Calculated properties

Si(111), each top Si atom capped by one H, after adsorption of 5.2 HF nm⁻², removal of one surface atom as SiF2(g), periodic surface cell, 1.15 nm² in area by HSE06//r2SCAN+rVV10 (remark: not checked against measurements; a rebuilt layer, which a real surface needn't reach; an upper bound) → ΔE_removal at the most favorable site found, with any ligands drawn from the surface 1.82 eV
defect complex of an oxygen vacancy and an added chlorine atom near the a-SiO₂/a-InGaZnO₄ heterointerface, at a depth of 5.6 Å in amorphous SiO₂ from interface 1 by HSE06 (remark: one site in one model; not checked against measurements) → detachment energy of chlorine as a free atom, with the charge state staying at +1 4.71 eV
the reaction Rh(acac)(cod)* → Rh(CH3C(O)CHC(CH2)O)(cod)* + H* on Rh(211) precovered with 7.9 O per nm², 1.78 nm² cell, acac: acetylacetonate, cod: 1,5-cyclooctadiene by r2SCAN+rVV10//rev-vdW-DF2 (remark: the same calculation in rev-vdW-DF2 missed its lab check on clean surfaces' barriers; the slab's lower magnetic state isn't used) → transition-state energy relative to the gas-phase reactant -0.62 eV
SiH3(NiPr2) adsorbed on fluorinated bixbyite Y2O3(111), with 3.1 bridging F per nm², coverage 0.52 per nm², intact by HSE06-D3//r2SCAN+rVV10 (remark: not checked against measurements) → adsorption energy (negative if bound) -1.60 eV
tetragonal copper dialuminide in I4/mcm, no. 140, free-standing 3.11 nm thick (110) film, 29-layer slab, Al-terminated on both sides, outermost Al–Al interlayer spacing 1.35 Å before relaxation, ordered F adlayer on the top surface at 4.9 atoms/nm², transport along [001] at 300 K, projected onto atomic spheres by r2SCAN → G_layer/G_total (ballistic, layer 12 from the top, Al) 1.6 %, G_layer/G_total (ballistic, layer 13 from the top, Al) 3.4 %, G_layer/G_total (ballistic, layer 14 from the top, Al) 1.6 %, G_layer/G_total (ballistic, layer 15 from the top, Cu) 8.0 %, G_layer/G_total (ballistic, layer 16 from the top, Al) 1.7 %, G_layer/G_total (ballistic, layer 17 from the top, Al) 3.6 %
trigonal tantalum hemicarbide in P3̄m1, no. 164, diffusion of interstitial zinc by PBEsol on r2SCAN geometries (remark: not checked against measurements) → migration barrier within the (001) plane 3.71 eV, upper bound on the 3D migration barrier 4.57 eV, formation energy of the highest transition state for Zn migration, referenced to bulk Zn 8.19 eV
non-crystalline SiO₂ with F, in reconstructed form, one impact of a neutral 25 eV F atom, perpendicular impact, aimed 0.56 Å laterally from a F atom lying 1.4 Å beneath the top and 0.92 Å from a Si atom 2.3 Å beneath the top, 0 K slab by r2SCAN molecular dynamics (remark: the slab is thin for this impact; one trajectory, not a mean; a learned potential made the glass) → largest depth attained by F along the inward normal from the uppermost host atom (negative above it) 1.88 Å
pristine Ru(0001), band of the symmetric Ru-C stretch of CH3 bonded to three Ru (3 modes per cell) at the reacting site after the step AlMe2* → AlMe* + Me* (earlier: AlMe3 monomer dissociates at its bond to Me), computational cell 1.0 nm² in area by rev-vdW-DF2 (remark: such values missed their lab check in r2SCAN+rVV10; one Me had left the Al atom beforehand, which the equation doesn't show; the product may have lower forms) → intensity-weighted centroid of the harmonic frequencies 375 1/cm
Si-H scission by NH₂O⁻ (aq., Si(OSiH₃)(SiH₃)₂-H cluster for native Si oxide), 3 extra explicit H2O, [etchant] = 1 M, associative pathway by LC-ωPBE-D3(BJ)/SMD//B3LYP-D4 (remark: this method missed its lab check; the change with temperature is unreliable) → log10 of the pseudo-first-order Eyring rate constant per bond in s⁻¹ at 80 °C and 1 mol/L etchant 2.9
pristine Mo(110), band of the umbrella of CH3 bonded to three Mo (mixed with the antisymmetric deformation of CH3 bonded to three Mo; one mode per cell) at the reacting site after the step GaMe3 → GaMe2* + Me*, computational cell 1.1 nm² in area by r2SCAN+rVV10 (remark: such values missed their lab check in r2SCAN+rVV10; the product may have lower forms) → harmonic frequency ω 1243 1/cm, ν̃_harm with H replaced by ²H 919 1/cm
polar orthorhombic (Pca21) HfO₂ with La on 6.25% of the cation sites and P on 6.25% of the cation sites, zero stress, single Hf₂₈La₂P₂O₆₄ SQS, homogeneous polarization switching via the tetragonal phase by r2SCAN+rVV10 (remark: the polar phase is strongly distorted; the tetragonal structure is no minimum here, so the path may pass by others) → transition-state cell volume normalized per cation site 34.30 Å3, calculated energy gap (at the transition state) 4.64 eV
Nb/1H-MoSe₂ monolayer with one upper-face Se monovacancy (one Nb atom, no substrate), landing site for approach from below by r2SCAN+rVV10 (remark: this method missed its lab check) → height above the mid-plane of the sheet -3.11 Å
hexagonal niobium nitride in P6̄m2, no. 187, fluorine interstitial defect, most favorable position, F surrounded by 3 Nb and 6 N atoms, with respect to F in gaseous F₂ by r2SCAN (remark: not checked against measurements) → solution energy E_sol excluding zero-point energy 0.41 eV, dissolution energy including zero-point vibrational energy 0.49 eV
gas-phase reaction Sr(NEt2)2 → Sr(NEt2) + NEt2 by a collision-limit estimate on ωB97M(2)//PBE0-D3(BJ) (remark: not checked against measurements) → common logarithm of an upper bound on the high-pressure-limit rate constant in s⁻¹ at 400 °C -0.9
fluorinated (1̄11)-oriented slab of monoclinic ZrO₂ with 18.0 × 10¹⁴ fluorine atoms per cm², ligand transfer F* + Al(C2H5)3 → C2H5* + AlF(C2H5)2, which hands C2H5 to a top Zr atom (originally bonded to 5 F and 3 O), periodic surface cell, 1.33 nm² in area by r2SCAN+rVV10 (remark: this method missed its lab check on barriers; a higher saddle may lie on the way; a lower path may exist; the starting site has a lower form; the surface is metastable, as it has a lower form) → activation barrier relative to the adsorbed state 0.39 eV, transition state energy with respect to the separated reactants -0.57 eV, reverse activation energy from the adsorbed products 0.88 eV
magnesium oxide, pair made of aluminum replacing magnesium and nitrogen replacing oxygen, charge +1, spin 1/2, about C2v symmetry, nucleus: O with 6 Mg at 2.10 to 2.14 Å, 2.93 Å from the atom with the most spin, mean of 2 alike by r2SCAN on HSE06 geometries → CQ(¹⁷O) -0.90 MHz, Voronoi spin population of the atom 0.050 electrons